Simulation summary

InAlO3 (space group C2/m) | DFT (PBEsol) | formation energy from the elements: -2.19 eV per atom
ordered CaZr₀.₅Ti₀.₅O₃ (space group I4/m, No. 87) | DFT (PBE) | V/N: 12.4 A^3/atom